First-principles data

DFT-r2SCAN predicts that a (100) thin film of barium zinc antimonide BaZn2Sb2 (≈13-Å-thick layer with the outermost Zn substituted by Cu, indices in the ordered crystal's lattice basis) has a work function of 3.9 eV.

PET-MAD-S 1.6 (machine-learned potential) predicts that a (001)-oriented surface of Nb6Mo5Al intermetallic (Immm) (13.6 Å thick) has a surface energy of 2.8 J/m2.

DFT-HSE06 predicts that a (10-11) film of Co5Te6 (about 11 Å thick, with Se for the outermost Te) has a work function of 4.9 eV.

PBEsol+DMFT predicts that Cr3CN (Cmcm) has a largest lasting moment of a d shell in the paramagnet of 0.333 μB, a largest instantaneous moment of a d shell of 1.966 μB and a mass enhancement of the quasiparticles of 1.393.

DFT-HSE06 gives an yttrium-on-tantalum substitution (Y_Ta) in AlB2-type tantalum diboride (x_Y = 12.5%) a density of states within about 0.4 eV of the Fermi level of 0.260 states/eV per atom.

DFT-HSE06 gives Sb substituting for Sn (site 1 of 3) in Sn3Ge13 (Cm) (1 in 6) a computed gap between filled and empty levels of 0.000 eV.

PBEsol+D3 predicts that a neutral hydrogen interstitial defect (H_i) in sodium mercury bismuth fluoride NaHgBiF6 (P3) (periodic cell with 27 atoms) has a computed widest gap near the Fermi level of 2.457 eV and a computed gap between filled and empty levels of 0.187 eV.

HISS predicts that the (010) surface of Fe5NiAl6 (Cmmm) (6.0 Å film) has a magnetic moment of 1.0 μB/atom.

HSE12 gives a neutral selenium antisite on the sulfur site (Se_S) (site 3 of 3) in VMoS3Se (Pmm2) (periodic cell with 24 atoms) (remark: doubtful: the cells may be in different spin or electronic states, so their differences needn't come from the stated change) a density of states within about 0.4 eV of the Fermi level of 0.242 states/eV per atom.

DFT (LDA) predicts that a (100)-oriented surface of strontium copper gallium nitride SrCuGaN (P4/nmm) (15.0 Å thick) has a work function of 3.1 eV.

r2SCAN+SOC gives the (11-20) surface of RaO (P63/mmc) (7.8 Å film) an electron affinity of 0.8 eV.

MACE-MPA-0 (machine-learned potential) gives Y4SiSe3 (I4/mmm) an elastic constant C44 of 30.73 GPa, a Poisson's ratio (Hill average) of 0.238, a longitudinal speed of sound in a polycrystal of 5.018 km/s, a transverse speed of sound in a polycrystal of 2.942 km/s and an elastic Debye temperature of 335.2 K.

DFT-r2SCAN predicts that the magnesium tantalum nitride MgTa2N4 (Cmcm) has a lattice constant a of 3.017 Å, a lattice constant b of 9.893 Å and a lattice constant c of 10.42 Å.

TASK gives a neutral copper interstitial defect (Cu_i) in La2PoH4 (R-3m) (periodic cell with 49 atoms) a computed widest gap near the Fermi level of 1.963 eV and a computed gap between filled and empty levels of 0.000 eV.

DFT-PBEsol gives TiFe4Au intermetallic (F-43m) a density of states within about 0.4 eV of the Fermi level of 0.988 states/eV per atom, a spin polarisation near the Fermi level of -22.13 % and a largest spin moment on one atom of 1.820 μB.

DFT-PBEsol gives Au2Ag3Cu2 intermetallic (Cmmm) a density of states within about 0.2 eV of the Fermi level of 0.290 states/eV per atom, a shear modulus (Hill average) of 40.67 GPa, a Young's modulus (Hill average) of 111.4 GPa, a Poisson's ratio (Hill average) of 0.369, a longitudinal speed of sound in a polycrystal of 3.874 km/s and a transverse speed of sound in a polycrystal of 1.762 km/s.